Formula & Symmetry & System & Method & Ionization potential [eV] \\
\hline
NbRbCl$_6$(11$\bar{2}$0) slab & R$\bar{3}$m & thickness t = 19.2 Å & HSE & 8.27 \\